Task: estimate the ωB97M-V/SMD//B3LYP-D4 result for Si-Ge bond breaking by OH⁻(aq) in SiGe modeled as a SiF3-Ge(GeH3)3 cluster (3 further explicit waters, etchant at 1 mol/L, associative path) (remark: this method missed its lab check).
Answer: free energy of intermediate INT4 relative to the separated reactants, cleaved bond and new group on the reacting centre, 25 °C -50.8 kJ mol⁻¹ and G(product complex) − G(separated reactants) at 25 °C -150.6 kJ mol⁻¹

Task: estimate the ωB97M-V/C-PCM//B3LYP-D4 result for the combined attack of H3PO4(aq) and H3O⁺(aq) that cleaves the Si–N bond in silicon nitride modeled as the cluster Si(NH2)2(OH)-NH2 (3 further explicit waters, etchant at 1 mol/L, its parts already together, associative path) (remark: this method missed its lab check).
Answer: ΔG(separated reactants → adduct Int4) at 25 °C -134.2 kJ mol⁻¹, free energy of TS5 (Si-N bond breaking) at 25 °C with respect to the separated reactants -97.5 kJ mol⁻¹ and G(product complex) − G(separated reactants) at 25 °C -170.5 kJ mol⁻¹